Simulation summary

## Zr₃CAs [Cmcm]
DFT-r2SCAN results
V/N: 17.3 Å³/atom

## RaSeO₃ [P2₁/m]
DFT-r2SCAN results
V/N: 18.8 Å³/atom

## RuFeV₆ [Cmmm]
DFT-r2SCAN results
zz component of the Fe electric-field-gradient tensor in its principal axis system: 3.00 ×10²¹ V/m²
Fe quadrupolar asymmetry parameter η_Q: 0.08
zz component of the Ru electric-field-gradient tensor in its principal axis system: 7.46 ×10²¹ V/m²
Ru quadrupolar asymmetry parameter η_Q: 0.04
unsigned quadrupole coupling constant (QCC) of Ru: 82.9 MHz
highest nuclear quadrupole resonance frequency of ruthenium: 24.9 MHz

## In₄MgS₇ [P3̄m1]
r²SCAN+rVV10 results
electron DOS effective mass: 1.2 m_e
effective DOS N_c (T = 300 K): 3.4e+19 cm⁻³
spacing of the two lowest CBs: 0.44 eV
hole effective mass: 0.91 m_e
effective hole mass for density of states calculations: 4.5 m_e
effective density of states in the valence band at 300 K: 2.4e+20 cm⁻³

## Y2Ni4AgGe3 [P-4m2]
DFT-r2SCAN results
B_0: 131 GPa

## InVBF₆ [P1]
r²SCAN+U+rVV10 results
bulk/shear modulus ratio: 1.88
longitudinal speed of sound: 2.54 km/s
transverse elastic wave velocity v_t: 1.42 km/s
average acoustic velocity: 1.58 km/s
Debye temp.: 188 K
minimum lattice contribution to the thermal conductivity: 0.48 W m⁻¹ K⁻¹

## Tl₂PdRhLi₄ [P4̄m2]
DFT-r2SCAN results
n(Rh 4d) per atom summed over filled states: 8.6
Rh 4d-band center vs. E_F (occupied states): -1.84 eV
n(Pd 4d) per atom summed over filled states: 9.5
Pd 4d-band center vs. E_F (occupied states): -2.85 eV
n(Tl 6s) per atom summed over filled states: 1.4
Tl 6s-band center vs. E_F (occupied states): -7.21 eV

## N₂S₄O₂ [P1̄]
r²SCAN+rVV10 results
average QTAIM atomic volume of N: 16.0 Å3
average QTAIM atomic volume of S: 19.2 Å3
average QTAIM atomic volume of O: 17.8 Å3

## LuSeF [Pnma]
DFT-r2SCAN results
m_h* along b: 0.34 m_e
a-axis hole effective mass: 1.1 m_e
c-axis hole effective mass: 2.7 m_e

## NiCl₂·4H₂O [P2₁/c]
r²SCAN+U+rVV10 results
n(Ni 3d) per atom summed over filled states: 8.2
barycentre of the filled part of the Ni 3d band referenced to the valence band edge E_v: -2.13 eV
n(O 2p) per atom summed over filled states: 5.0
barycentre of the filled part of the O 2p band referenced to the valence band edge E_v: -4.33 eV
n(H 1s) per atom summed over filled states: 0.4
barycentre of the filled part of the H 1s band referenced to the valence band edge E_v: -7.02 eV

## Mg₂LaGeSi [I4mm]
DFT-r2SCAN results
average QTAIM atomic volume of La: 24.6 Å3
average QTAIM atomic volume of Mg: 6.9 Å3
average QTAIM atomic volume of Ge: 35.9 Å3
average QTAIM atomic volume of Si: 35.7 Å3

## In₄KI₅ [I4/m]
r²SCAN+rVV10 results
zz component of the K electric-field-gradient tensor in its principal axis system: -0.085 ×10²¹ V/m²
K quadrupolar asymmetry parameter η_Q: 0.00
unsigned quadrupole coupling constant (QCC) of K: 0.123 MHz
highest nuclear quadrupole resonance frequency of potassium: 0.062 MHz
zz component of the In electric-field-gradient tensor in its principal axis system: 0.54 ×10²¹ V/m²
In quadrupolar asymmetry parameter η_Q: 0.29